Computed values

formula; symmetry; theory; result
Ag2 As2 Sr1; P4/nmm; PET-OMat-S (machine-learned potential); "elastic constant C44 18.11 GPa; Poisson's ratio (Hill average) 0.370; longitudinal speed of sound in a polycrystal 3.583 km/s; transverse speed of sound in a polycrystal 1.629 km/s; elastic Debye temperature 193.0 K"
Cd4 Hg2 S1 Se5; P3m1; Stillinger-Weber (force field); "elastic constant C44 25.12 GPa; Poisson's ratio (Hill average) 0.284; longitudinal speed of sound in a polycrystal 3.771 km/s; transverse speed of sound in a polycrystal 2.071 km/s; elastic Debye temperature 228.3 K"
Mn1 O6 Pb1 Ti2; R3; PET-OMat-S (machine-learned potential); "elastic constant C44 28.76 GPa; Poisson's ratio (Hill average) 0.334; longitudinal speed of sound in a polycrystal 5.261 km/s; transverse speed of sound in a polycrystal 2.627 km/s; elastic Debye temperature 382.2 K"
ordered Ta0.5Nb0.5Te4; P422; DFT (PBE); elastic constant C44 12.21 GPa